Compound; Symmetry; Case; Theory; Remark; Magnetocrystalline anisotropy per atom (positive favours an easy axis over an easy plane) [meV per atom]; Uniaxial magnetocrystalline anisotropy constant K_u (positive for easy axis) [MJ/m³]
Ir3Co; I4/mmm; -1% uniaxial strain along [001]; PBEsol; doubtful; -0.435; -5.303